With r2SCAN+rVV10//rev-vdW-DF2, we obtain for SiH3Cl* scission to SiH2Cl* + H* over Ni-terminated δ-phase Ni2Si (100) (lattice axes b < a < c) carrying 2.9 preadsorbed PF3 per nm² (1.05 nm² cell) (remark: the same calculation in rev-vdW-DF2 missed its lab check on clean surfaces' barriers) an Ea,app (from the gas-phase reactant) of -1.83 eV and a change in transition-state energy from the clean surface, with both energies relative to the gas of 0.25 eV. With r2SCAN, we obtain for an O atom (bonded to 1 Ga and 2 Zn; 2.77 Å from the defect) at interstitial H (charge -1; as H on metal; nearest metals Zn at 1.6 Å, Ga at 2.9 Å, In at 3.0 Å, Zn at 3.0 Å and In at 3.5 Å) in amorphous In-Ga-Zn oxide (In:Ga:Zn = 2:1:2) (remark: not checked against measurements; a learned potential made the glass; usually not the lowest form at this charge; without the cell's charged background, about 0.2 eV higher per unit of positive charge; with the core hole its sign may differ) an initial-state oxygen 1s core-electron binding energy minus its mean value in the film without defects of -0.12 eV and an initial-state contribution to the O 1s binding energy shift, referenced to the same atom with no defect present of -0.16 eV. Calculations on Y on Zr's site next to interstitial H in HfZrO4 in Pc (polar orthorhombic phase, Hf and Zr in alternate (001) planes, charge +1, spin 1/2, about C1 symmetry, nucleus: H with 1 O at 0.97 Å, 1 Hf at 2.43 Å, 1 Zr at 2.43 Å and 1 Y at 2.74 Å, part of the defect, 2.96 Å from the atom with the most spin) with PBEsol on HSE06 geometries (remark: a lower, rearranged state exists) yield a ¹H Fermi contact coupling of -0.08 MHz, a ¹H dipolar hyperfine coupling T (A∥ = a_iso + 2T) of 2.01 MHz and an atomic spin population (Voronoi partitioning) of -0.001 electrons. With rev-vdW-DF2, we obtain for the band of the Mo-O stretch of O bonded to C and three Mo (the higher in wavenumber of 2 such; one mode per cell) at the reacting site before the step OMe* → H2C=O* + H* (earlier: OMe is adsorbed alone) on bare Mo(110) (1.1 nm² cell) (remark: such values missed their lab check in r2SCAN+rVV10) a harmonic frequency of 380 cm-1. With RPBE, we obtain for the Si_Ta substitutional defect at the (10-12) twin boundary in WC-type TaN (one solute atom per 0.69 nm²) (remark: not checked against measurements) a solute-induced change in the work of separation per solute atom in the Rice-Wang model, solute staying where cleavage leaves it (negative = embrittling) of -0.70 eV. Calculations on an ordered monolayer of the amine C10H6F17N (R-NH2 → RNH2*, R = 1H,1H,2H,2H-perfluorodecyl) on bare Au(111) substrate (3.43 molecules per nm², 1 per cell) with optB88-vdW on rev-vdW-DF2 geometries (remark: this kind of calculation missed its lab check; such changes were mostly too negative; noisy by about 0.05 eV; without the herringbone reconstruction) yield a work function difference (coated minus uncoated) of -0.96 eV. With ωB97M-V/SMD//B3LYP-D4, we obtain for the third activated complex formed as water breaks the Si–N bond of SiF3-NHSi(OH)3 (a cluster mimicking silicon nitride) with the help of H3PO4 in an aqueous medium (3 further explicit waters, etchant at 1 mol/L, associative path; at this point: Si-O forms) a Wiberg bond index of the Si–N bond to the leaving group of 0.47, a central Si atomic charge (IAO) of 2.01 e, an intrinsic atomic orbital (IAO) charge of the departing nitrogen of -0.97 e and a WBI of the forming Si–O bond of 0.04. With r2SCAN, we obtain for a Zn atom (bonded to 5 O; 3.80 Å from the defect) at an O vacancy holding one H (charge -1; as H on metal; the missing O was bonded to 2 In and 2 Zn; nearest metals Zn at 1.5 Å, In at 1.7 Å, Zn at 2.1 Å, In at 2.5 Å and In at 3.5 Å) in a-In–Ga–Zn–O with cation ratio In:Ga:Zn = 2:1:3 (remark: not checked against measurements; a learned potential made the glass; it may ionize in a larger cell; metals trap two of the electrons, and in HSE06 such forms are almost never as stable as charge +1; without the cell's charged background, about 0.2 eV higher per unit of positive charge; with the core hole its sign may differ) an initial-state zinc 1s core-electron binding energy minus its mean value in the film without defects of 0.22 eV and an initial-state contribution to the Zn 1s binding energy shift, referenced to the same atom with no defect present of 0.12 eV.